Calculated properties

Calculations on a (001)-oriented surface of Al$_2$HfPd$_8$ [Immm] (12.2 Å film) with HSE06 (remark: doubtful: it includes the strain energy of another functional's geometry) yield an E$_{surf}$ of 1.49 J/m2.
Calculations on a (100)-oriented surface of C$_4$TaZr$_4$ [I4/m] (7.3 Å film) with r²SCAN yield an E$_{surf}$ of 2.33 J/m2.
With PET-OMat-S (machine-learned potential), we obtain for a (100)-oriented surface of ordered In$_{0.25}$Ga$_{0.75}$ [I4/mmm] (4.1 Å film) an E$_{surf}$ of 0.55 J/m2.
Calculations on a (001)-oriented surface of In$_5$NiPd$_6$ [Immm] (19.4 Å film) with PBEsol yield an E$_{surf}$ of 0.93 J/m2.
With PBEsol, we obtain for a (010)-oriented surface of CdSe$_2$Te$_2$Zn$_3$ [Cm] (10.5 Å film) an E$_{surf}$ of 0.28 J/m2.
Calculations on a (100)-oriented surface of Ba$_2$Cd$_2$Cu$_2$S$_5$ [C2/m] (19.9 Å film) with LDA+U (remark: doubtful: it includes the strain energy of another functional's geometry) yield an E$_{surf}$ of 0.59 J/m2.
With LDA, we obtain for a (110)-oriented surface of Co$_2$YZr [P4/mmm] (9.0 Å film) (remark: doubtful: it includes the strain energy of another functional's geometry) an E$_{surf}$ of 1.57 J/m2.
With PBEsol, we obtain for the (001) surface of Hf2TiN2 [C2/m] (11.3 Å film) an E$_{surf}$ of 2.48 J/m2.
With r²SCAN, we obtain for a (100)-oriented surface of Al$_5$W$_2$ [P4/mbm] (18.2 Å film) an E$_{surf}$ of 2.21 J/m2.
Calculations on the (100) surface of Bi2Te2Se [P21/m] (12.3 Å film) with HISS (remark: doubtful: it includes the strain energy of another functional's geometry) yield an E$_{surf}$ of 0.11 J/m2.
Calculations on a (010)-oriented surface of ordered Cs$_{0.4}$Li$_{0.6}$I [C2/m] (4.7 Å film) with HSE06 yield an E$_{surf}$ of 0.09 J/m2.
Calculations on a (11-20)-oriented surface of Au$_2$Ge$_2$ScY [P3m1] (4.4 Å film) with rMS-RPBEl (remark: doubtful: it includes the strain energy of another functional's geometry) yield an E$_{surf}$ of 1.21 J/m2.